Simulation summary

crystal & case & functional & remark & result \\
\hline
the aqueous cleavage of the W-O bond of WO2(OH)-OWO2OH (a cluster model of WO3) by H3PO4 & 3 further explicit waters, etchant at 1 mol/L, a path on which the metal first binds the new group & ωB97M-V/C-PCM//B3LYP-D4 & this method missed its lab check; the change with temperature is unreliable; rough, as its top isn't a saddle; the metal has fewer neighbors than in many solids, so may react far more easily than its film; the metal may hold too few waters; ωB97M-V's barriers on metals are below measured ones; forms with a further bridge, which can be much lower, were left out & log10 of the Eyring rate per bond in s⁻¹ (80 °C, 1 mol/L of etchant) 2.3; log10 of the Eyring rate per bond in s⁻¹ (160 °C, 1 mol/L of etchant) 4.2 \\
the aqueous cleavage of the Si-H bond of Si(OSiH3)2(SiH3)-H (a cluster model of silicon's native oxide) by HF & 3 further explicit waters, etchant at 1 mol/L, associative path & r2SCAN-D4/SMD//B3LYP-D4 & this method missed its lab check; the change with temperature is unreliable & log10 of the Eyring rate per bond in s⁻¹ (80 °C, 1 mol/L of etchant) 3.1 \\
reaction SiH$_2$(OH)-SiH(SiH$_3$)$_2$ + F⁻ (Si-Si cleavage, aqueous, Si cluster model) & 3 added explicit waters, c(etchant) = 1 mol/L, along the associative path & DLPNO-CCSD(T)/CBS//B3LYP-D4 plus ωB97M-V/SMD solvation & this method missed its lab check; the change with temperature is unreliable & log10 of the Eyring rate per bond in s⁻¹ (80 °C, 1 mol/L of etchant) 4.7 \\
aqueous cleavage of the B-N bond of B(OH)2-NHB(NH2)2 (a cluster model of boron nitride) by acid hydrolysis with H3O⁺ & 3 added explicit waters, c(etchant) = 1 mol/L, along the associative path & LC-ωPBE-D3(BJ)/SMD//B3LYP-D4 & this method missed its lab check; the change with temperature is unreliable & log10 of the Eyring rate per bond in s⁻¹ (80 °C, 1 mol/L of etchant) 5.5; log10 of the Eyring rate per bond in s⁻¹ (160 °C, 1 mol/L of etchant) 5.1 \\
hydrolysis of the Si–C bond of Si(OH)$_3$-CH$_3$ (a low-k organosilicate cluster model) in aqueous solution & +3 explicit H2O, pure H2O, associative & r2SCAN-D4/SMD//B3LYP-D4 & this method missed its lab check; the change with temperature is unreliable & log10 of the Eyring rate per bond in s⁻¹ (80 °C, in pure water) -16.1; log10 of the Eyring rate per bond in s⁻¹ (160 °C, in pure water) -12.6 \\
the aqueous oxidation of the Ge-H bond of GeH(GeH3)2-H (a cluster model of germanium) by H2O2 & 6 further explicit waters, etchant at 1 mol/L, one-step oxidation & PBE0-D3(BJ)/SMD//B3LYP-D4 & this method missed its lab check; the change with temperature is unreliable; B3LYP-D4 and ωB97M-V disagree, so the saddle may be misplaced; ωB97M-V's barriers for Ge and SiGe are far above those from measured etch rates & log10 of the Eyring rate per bond in s⁻¹ (80 °C, 1 mol/L of etchant) -7.3 \\
aqueous cleavage of the Si-N bond of SiCl(OH)2-NHSiH3 (a cluster model of nitride with leftover Cl) by F⁻ & 3 added explicit waters, c(etchant) = 1 mol/L, along the associative path & LC-ωPBE-D3(BJ)/SMD//B3LYP-D4 & this method missed its lab check; the change with temperature is unreliable; a lower path may exist; ωB97M-V's Si-N barriers are far below those from measured etch rates & log10 of the Eyring rate per bond in s⁻¹ (80 °C, 1 mol/L of etchant) -0.2 \\
aqueous-phase oxidation of Si(OH)$_3$-SiH$_3$ (a model cluster for silicon) by HO$_2$⁻ at the Si-Si bond & 1 further explicit water, etchant at 1 mol/L, multistep oxidation & ωB97M-V/C-PCM//B3LYP-D4 & this method missed its lab check; the change with temperature is unreliable; with so few waters the separated reactants lie too high, so the etchant seems too reactive & log10 of the Eyring rate per bond in s⁻¹ (80 °C, 1 mol/L of etchant) 9.0 \\
oxidative attack of aqueous HO$_2$⁻ on the Ge–Si bond of the Ge(SiH$_3$)F$_2$–SiH$_3$ cluster model of SiGe & 3 additional explicit water molecules, 1 M etchant, stepwise oxidation & LC-ωPBE-D3(BJ)/SMD//B3LYP-D4 & this method missed its lab check; the change with temperature is unreliable; ωB97M-V's barriers for Ge and SiGe are far above those from measured etch rates & log10 of the Eyring rate per bond in s⁻¹ (80 °C, 1 mol/L of etchant) 1.3 \\
breaking of the Si–N bond by an aqueous HF$_2$⁻ ion in a Si(OSiH$_3$)(NH$_2$)$_2$-NHSiH$_3$ cluster representing silicon oxynitride & 3 added explicit waters, c(etchant) = 1 mol/L, along the associative path & PBE0-D3(BJ)/SMD//B3LYP-D4 & this method missed its lab check; the change with temperature is unreliable; probably overstates the barrier, as another protonated group would leave first; ωB97M-V's Si-N barriers are far below those from measured etch rates & log10 of the Eyring rate per bond in s⁻¹ (80 °C, 1 mol/L of etchant) 1.1 \\
aqueous oxidation of the Si-C bond of Si(OH)3-CH2SiH3 (a cluster model of SiC or SiCO) by HO2⁻ & 3 additional explicit water molecules, 1 M etchant, stepwise oxidation & LC-ωPBE-D3(BJ)/SMD//B3LYP-D4 & this method missed its lab check; the change with temperature is unreliable & log10 of the Eyring rate per bond in s⁻¹ (80 °C, 1 mol/L of etchant) -10.2 \\
reaction of Si(NH$_2$)(OH)$_2$-NHSiH$_3$ (SiN cluster model) with liquid water to break the Si-N bond & +3 explicit H2O, pure H2O, associative & r2SCAN-D4/SMD//B3LYP-D4 & this method missed its lab check; the change with temperature is unreliable; ωB97M-V's Si-N barriers are far below those from measured etch rates & log10 of the Eyring rate per bond in s⁻¹ (80 °C, in pure water) 6.5; log10 of the Eyring rate per bond in s⁻¹ (160 °C, in pure water) 6.2 \\
breaking of the Si-Ge bond in a cluster model of SiGe, SiH(GeH$_3$)(OH)-GeH$_3$, on reaction with OH⁻ in the aqueous phase & 3 added explicit waters, c(etchant) = 1 mol/L, along the associative path & ωB97M-V/C-PCM//B3LYP-D4 & this method missed its lab check; the change with temperature is unreliable; ωB97M-V's barriers for Ge and SiGe are far above those from measured etch rates & log10 of the Eyring rate per bond in s⁻¹ (80 °C, 1 mol/L of etchant) 5.3 \\
aqueous cleavage of the B-O bond of [B(OH)3-OSiH3]⁻ (a cluster model of borosilicate glass) by acid hydrolysis with H3O⁺ & 3 extra explicit H2O, [etchant] = 1 M, dissociative mechanism & DLPNO-CCSD(T)/CBS//B3LYP-D4 plus ωB97M-V/SMD solvation & this method missed its lab check; the change with temperature is unreliable & log10 of the Eyring rate per bond in s⁻¹ (80 °C, 1 mol/L of etchant) 7.6; log10 of the Eyring rate per bond in s⁻¹ (160 °C, 1 mol/L of etchant) 8.6 \\
aqueous-phase hydrolytic Si–Br bond scission facilitated by HF in the Si(SiH$_3$)$_3$–Br cluster representing a halogen-etched Si surface & 3 added explicit waters, c(etchant) = 1 mol/L, along the associative path & DLPNO-CCSD(T)/CBS//B3LYP-D4 plus ωB97M-V/SMD solvation & this method missed its lab check; the change with temperature is unreliable; rough, as its top isn't a saddle & log10 of the Eyring rate per bond in s⁻¹ (80 °C, 1 mol/L of etchant) 4.9 \\
B(OH)$_2$-OSi(OH)$_3$ + H$_3$PO$_4$ + H$_3$O⁺ reaction in water (B-O cleavage, borosilicate glass cluster model) & microsolvated by 3 additional H2O, c(preassociated etchant) = 1 mol/L, associative path & PBE0-D3(BJ)/SMD//B3LYP-D4 & this method missed its lab check; the change with temperature is unreliable & log10 of the Eyring rate per bond in s⁻¹ (80 °C, 1 mol/L of preassociated etchant) 3.7; log10 of the Eyring rate per bond in s⁻¹ (160 °C, 1 mol/L of preassociated etchant) 3.4 \\